r2SCAN run on cubic NiH(311) surface (Fm3̄m), ISPIN = 1 finished: work function φ = 4.81 eV
PBE run on BaPdSi3 (I4mm), (100) surface finished: work function φ = 3.48 eV
r2SCAN run on hexagonal La₂Os₂Cl(0001) surface (P6̄m2) finished: work function φ = 2.95 eV
PBE run on triclinic Cs₇Li₂Si₂O₈(100) surface (P1̄) finished: work function φ = 1.79 eV
r2SCAN run on CaPtAl4Si2 (P-3m1), (0001) surface finished: work function φ = 2.24 eV
r2SCAN run on hexagonal Ca₃Ag₂Si₄(101̄0) surface (P6̄2m) finished: work function φ = 3.59 eV
r2SCAN+rVV10 run on CsCu2Si (P63/mmc), (0001) surface finished: work function φ = 1.61 eV
r2SCAN run on orthorhombic Ba₂PdAu(010) surface (Pmn2₁) finished: work function φ = 1.97 eV